Calculated properties

Task: estimate the DFT (r2SCAN) result for Y5Ag2In4 in Pbam.
Answer: field gradient Vzz (Ag) 5.01 ×10²¹ V/m² and field gradient's asymmetry (Ag) 0.68